Simulation summary

HSE06 gives Al4PAs3 in Pmm2 a theoretical minimum vertical band gap of 2.104 eV.
HSE06 predicts that ZnHgTe₂ in P3m1 (+3% isotropic strain within the (112̄0) plane) has a theoretical minimum vertical band gap of 0.388 eV, a strain energy of 13.54 meV per atom and a mean in-plane stress σ∥ (positive = tensile) of 2.373 GPa.
evGW@r2SCAN predicts that Cu₂CdGeSe₃Te in Cm has a theoretical minimum vertical band gap of 0.291 eV.
GW (G0W0 from HSE06) gives BSi₂As in I4̄2d a theoretical minimum vertical band gap of 0.764 eV.